Calculated properties

Compound  Symmetry  Case  Method  Remark  Surface energy [J/m^2]
Ti4Fe5Sb4  P-43m  (210) surface plane  r²SCAN  -  1.6
KBeAlAs2  I-4m2  (001) surface  r2SCAN+rVV10  may be polar  1.0
CaTiNiPtBi2  I2_12_12_1  (011) surface plane, no spin  r²SCAN  may be polar  1.1
MgGa2N2  R-3m  (10-14) surface plane  r²SCAN  -  1.1
Bi2O3  C2/c  (001) surface plane  r2SCAN+rVV10  -  0.4
KCu3S2  R-3m  (0001) surface  r2SCAN+rVV10  may be polar  0.7
LaBi3Te6  C2/m  (110) surface plane  r²SCAN  -  0.3
Mg2ScS3  P6_3/mmc  (0001) surface plane  r2SCAN+rVV10  -  1.3
Mg4CdSe5  P3m1  (01-11) surface plane  r2SCAN+rVV10  perhaps lowered by a distortion  0.7
AlP  P4_2/mnm  (201) surface plane  r²SCAN  -  0.9
NaPrSnSe3  P3m1  (01-12) surface plane  r2SCAN+rVV10  -  0.5
Tb4FeCr3O12  P-1  (1-12) surface plane  r2SCAN+rVV10  -  1.9
NaAlTe2  I4/mcm  (100) surface plane  r2SCAN+rVV10  -  0.3
Mg3Rh4Al  Im-3m  (310) surface plane  PBEsol  -  2.1
Ba2Ca2Zn3As3F5  P4/nmm  (103) surface  r²SCAN  -  0.6
ZrGeSb  P4/nmm  (001) surface plane  r2SCAN+rVV10  -  1.1
MnCoSi4  I41/acd  (102) surface, no spin  r²SCAN  -  1.8
Sc12Ti5N18  P-1  (212) surface plane  r²SCAN  -  1.3
CoIr2SeS3  R-3m  (01-12) surface plane  r2SCAN+rVV10  may be polar  1.2
Cu3In7  Im-3m  (110) surface plane  r²SCAN  -  0.6
LiAuAl2  Fm-3m  (100) surface plane  r²SCAN  -  0.5
sillenite-type Bi12TiO20  -  (110) surface plane  r²SCAN  may be polar  0.7
Ag2Zn2ThSiO4(AsO4)2  I4_1/acd  (100) surface plane  r²SCAN  may be polar  0.9
ZrTi6N7  R-3  (3-2-12) surface plane  r²SCAN  -  1.5